hydroxylated m-HfO2(-111) with terminal and bridging OH coverages of 2.3 and 2.3 nm⁻², C atom (bonded to 3 H and C; one of 2 alike) of intact adsorbed HNEt2, coverage 0.76 per nm²; r²SCAN ΔSCF on r²SCAN+rVV10 geometries (remark: not checked against measurements); core-level C 1s binding-energy shift (relative to C bonded to 3 H and C in gaseous HNEt2) -0.86 eV; initial-state part of the C 1s shift (relative to C bonded to 3 H and C in gaseous HNEt2) 0.35 eV; final-state (screening) part of the C 1s shift (relative to C bonded to 3 H and C in gaseous HNEt2) -1.21 eV
SiO2 on polar 4H-SiC surfaces, C atom (bonded to 1 H at 1.10 Å and 3 Si at 1.86 to 1.87 Å; bonded to the added H; 1.0 Å into the 4H-SiC from the interface at the Si face (0001) of 4H-SiC) at a Si vacancy with added 2 H (charge 0; 3.0 Å into the 4H-SiC from the interface at the Si face (0001) of 4H-SiC) in a stack; HSE06 ΔSCF (remark: atoms' shifts narrowly missed their lab check; one small model of the interface); core-level C 1s binding-energy shift (relative to the same atom without the defect) 0.07 eV
OH-terminated α-cristobalite SiO2(101) bearing 4.9 single Si–OH groups per square nanometer, C atom (in C10H10LaO3; bonded to H and 2 C; C-C 1.38 to 1.49 Å) of the adsorbed product of the step O-La(C5H5)2* + O3 → O-La(C5H5)(C5H5O3)* (earlier: LaCp3 binds at O-H and loses Cp as CpH), coverage 0.61 per nm²; r²SCAN ΔSCF on r²SCAN+rVV10 geometries (remark: not checked against measurements; the product may have lower forms; less sure, as electrons probably drifted into a level that the hole pulls down); core-level C 1s binding-energy shift (relative to C bonded to H, 2 C and La in gaseous LaCp3) -1.01 eV; final-state (screening) part of the C 1s shift (relative to C bonded to H, 2 C and La in gaseous LaCp3) -0.73 eV
Ru(0001), with a full layer of H in fcc hollows, C atom (in a molecule with no bond to the surface; bonded to 3 H and N; one of 4 alike) of intact adsorbed SiMe2(NMe2)2, coverage 0.99 per nm²; r²SCAN ΔSCF on r²SCAN+rVV10 geometries (remark: not checked against measurements; at best metastable, as a reacted form is lower); core-level C 1s binding-energy shift (relative to C bonded to 3 H and N in gaseous SiMe2(NMe2)2, after adding the adsorbate-free surface's work function) -0.78 eV; initial-state part of the C 1s shift (relative to C bonded to 3 H and N in gaseous SiMe2(NMe2)2, after adding the adsorbate-free surface's work function) 0.88 eV; final-state (screening) part of the C 1s shift (relative to C bonded to 3 H and N in gaseous SiMe2(NMe2)2, after adding the adsorbate-free surface's work function) -1.66 eV
surface-hydroxylated (0001) α-Al2O3 (areal density of bridging OH = 15.3 nm⁻²), C atom (in a molecule with no bond to the surface; bonded to 3 H and C; one of 6 alike) of intact adsorbed Mo(NtBu)2(NMe2)2, coverage 0.73 per nm²; PBEsol ΔSCF on r²SCAN+rVV10 geometries (remark: not checked against measurements); core-level C 1s binding-energy shift (relative to C bonded to 3 H and C in gaseous Mo(NtBu)2(NMe2)2) -0.78 eV
hydroxylated anatase TiO2(001) at a terminal OH coverage of 4.7 nm⁻², C atom (bonded to 3 H and S) of intact adsorbed MeSH, coverage 0.78 per nm²; r²SCAN ΔSCF on r²SCAN+rVV10 geometries (remark: not checked against measurements; the real surface's full reconstruction is left out); core-level C 1s binding-energy shift (relative to C bonded to 3 H and S in gaseous MeSH) -0.79 eV; initial-state part of the C 1s shift (relative to C bonded to 3 H and S in gaseous MeSH) 0.68 eV; final-state (screening) part of the C 1s shift (relative to C bonded to 3 H and S in gaseous MeSH) -1.47 eV
bare Ta(110) slab, C atom (bonded to H and 2 C, and to Ta of the surface; one of 2 alike) of intact adsorbed HfCp(NMe2)3, coverage 0.81 per nm²; PBEsol ΔSCF on r²SCAN+rVV10 geometries (remark: not checked against measurements; partly dissociated, with a bond stretched by over 18%); core-level C 1s binding-energy shift (relative to C bonded to H, 2 C and Hf in gaseous HfCp(NMe2)3, after adding the adsorbate-free surface's work function) -0.35 eV
OH-terminated m-ZrO2(-111) (4.5 bridging OH nm⁻²), C atom (bonded to 2 F and 2 C; one of 4 alike) of intact adsorbed octafluorocyclobutane, coverage 0.75 per nm²; HSE06 ΔSCF on r²SCAN+rVV10 geometries (remark: not checked against measurements); core-level C 1s binding-energy shift (relative to C bonded to 2 F and 2 C in gaseous C4F8) -0.55 eV
bare cubic TaN(100), distorted, C atom (bonded to O and Co; one of 2 alike) of intact adsorbed dicobalt hexacarbonyl tert-butylacetylene, coverage 0.65 per nm²; r²SCAN ΔSCF on r²SCAN+rVV10 geometries (remark: not checked against measurements; the thin slab distorts; the surface is metastable, as it has a lower form; a lower magnetic state wasn't used; partly dissociated, with a bond stretched by over 18%; the slab is probably too thin, so it may be 0.4 eV off); core-level C 1s binding-energy shift (relative to C bonded to O and Co in gaseous CCTBA, a mean over 6 such atoms, after adding the adsorbate-free surface's work function) -3.74 eV; initial-state part of the C 1s shift (relative to C bonded to O and Co in gaseous CCTBA, a mean over 6 such atoms, after adding the adsorbate-free surface's work function) -1.50 eV; final-state (screening) part of the C 1s shift (relative to C bonded to O and Co in gaseous CCTBA, a mean over 6 such atoms, after adding the adsorbate-free surface's work function) -2.24 eV
bare Cu(111) slab, C atom (bonded to 3 H and Cl) of intact adsorbed CH3Cl, coverage 1.14 per nm²; r²SCAN ΔSCF on r²SCAN+rVV10 geometries (remark: not checked against measurements); core-level C 1s binding-energy shift (relative to C bonded to 3 H and Cl in gaseous CH3Cl, after adding the adsorbate-free surface's work function) -1.89 eV; initial-state part of the C 1s shift (relative to C bonded to 3 H and Cl in gaseous CH3Cl, after adding the adsorbate-free surface's work function) 0.99 eV; final-state (screening) part of the C 1s shift (relative to C bonded to 3 H and Cl in gaseous CH3Cl, after adding the adsorbate-free surface's work function) -2.88 eV
4H-carborundum, gallium–hydrogen defect pair (Ga_Si–H_i), 4H polytype, charge 0, on the Si site with 4 C at 1.89 to 1.90 Å, atom: C with 1 H at 1.10 Å and 3 Si at 1.87 to 1.89 Å, 1.1 Å from the defect; HSE06 ΔSCF on r²SCAN geometries (remark: such values missed their lab check; it made C-H's shift too negative); core-level C 1s binding-energy shift (relative to the same site in the perfect crystal) 0.55 eV; core-level C 1s binding-energy shift (relative to the mean over C's sites in the perfect crystal) 0.58 eV
clean β-Si3N4(10-10) surface, C atom (bonded to 2 C and N) of intact adsorbed aniline, coverage 0.76 per nm²; PBEsol ΔSCF on r²SCAN+rVV10 geometries (remark: not checked against measurements; at best metastable, as a reacted form is lower; a bond of the surface opens; less sure, as electrons probably drifted into a level that the hole pulls down); core-level C 1s binding-energy shift (relative to C bonded to N and 2 C in gaseous aniline) 1.51 eV
clean AlN(10-10) surface, C atom (bonded to 3 H and Si; one of 6 alike) of intact adsorbed SiMe3(NHSiMe3), coverage 0.59 per nm²; HSE06 ΔSCF on r²SCAN+rVV10 geometries (remark: not checked against measurements; at best metastable, as a reacted form is lower); core-level C 1s binding-energy shift (relative to C bonded to 3 H and Si in gaseous SiMe3(NHSiMe3)) 0.54 eV
bare W(110) slab, C atom (bonded to H, 2 C and Pt, and to W of the surface) of intact adsorbed Pt(MeCp)Me3, coverage 0.88 per nm²; r²SCAN ΔSCF on r²SCAN+rVV10 geometries (remark: not checked against measurements; partly dissociated, with a bond stretched by over 18%; at best metastable, as a reacted form is lower); core-level C 1s binding-energy shift (relative to C bonded to H, 2 C and Pt in gaseous Pt(MeCp)Me3, 1.41, 1.43 and 2.33 Å from its heavy neighbours, after adding the adsorbate-free surface's work function) -1.17 eV; initial-state part of the C 1s shift (relative to C bonded to H, 2 C and Pt in gaseous Pt(MeCp)Me3, 1.41, 1.43 and 2.33 Å from its heavy neighbours, after adding the adsorbate-free surface's work function) 1.17 eV; final-state (screening) part of the C 1s shift (relative to C bonded to H, 2 C and Pt in gaseous Pt(MeCp)Me3, 1.41, 1.43 and 2.33 Å from its heavy neighbours, after adding the adsorbate-free surface's work function) -2.34 eV
gaseous 1,3-cyclohexadiene (chd), C atom (bonded to H and 2 C; C-C 1.34 to 1.50 Å; one of 2 alike), isolated molecule; CCSD(T) with a fixed core hole on r²SCAN+rVV10 geometries; core-level C 1s binding-energy shift (relative to C bonded to 4 H in gaseous CH4) -0.78 eV
bare CoSi2(111), ending in a Si-Co-Si trilayer, C atom (bonded to O and Co, and to Co of the surface) of intact adsorbed Co2(CO)8, coverage 0.91 per nm²; RPBE ΔSCF on r²SCAN+rVV10 geometries (remark: not checked against measurements; at best metastable, as a reacted form is lower); core-level C 1s binding-energy shift (relative to C bonded to O and Co in gaseous Co2(CO)8, a mean over 6 such atoms, after adding the adsorbate-free surface's work function) -3.39 eV